First-principles data

## Cs₂RhCl₂Br₄ in I4/mmm, No. 139
r2SCAN meta-GGA results
E_form: -1.4 eV atom⁻¹

## W₆PtRh in P4/mmm, No. 123
MACE-MPA-0 (machine-learned potential) results
E_form: 0.1 eV atom⁻¹

## LuCu7O12 in Im-3
GGA-PBEsol results
E_form: -0.9 eV atom⁻¹

## Mn₃Co₂PtNi₂ in Fmm2, No. 42
HSE06 hybrid DFT results
remark: doubtful: it includes the strain energy of another functional's geometry
E_form: 0.0 eV atom⁻¹

## V₆ON₅ in I4/mmm, No. 139
rMS-RPBEl results
E_form: -0.7 eV atom⁻¹

## Ta₅Rh₄Co in P4/mmm, No. 123
HSE06 hybrid DFT results
remark: doubtful: it includes the strain energy of another functional's geometry
E_form: -0.4 eV atom⁻¹

## MgAlInGeO₆ in R3, No. 146
MACE-MPA-0 (machine-learned potential) results
E_form: -2.3 eV atom⁻¹

## B₆P₂AsSb₃ in P3m1, No. 156
SevenNet-l3i5 (machine-learned potential) results
E_form: 0.2 eV atom⁻¹

## RhNi₃Cu₃Al in R3m, No. 160
mBEEF results
remark: doubtful: it includes the strain energy of another functional's geometry
E_form: -0.1 eV atom⁻¹

## LiZr₂Mo in P4/mmm, No. 123
WC results
remark: doubtful: it includes the strain energy of another functional's geometry
E_form: 0.1 eV atom⁻¹

## Y₃Zn₂Ga in P3̄m1, No. 164
r2SCAN meta-GGA results
E_form: -0.5 eV atom⁻¹

## BaAuCu₂ in R3̄m, No. 166
r2SCAN meta-GGA results
E_form: -0.3 eV atom⁻¹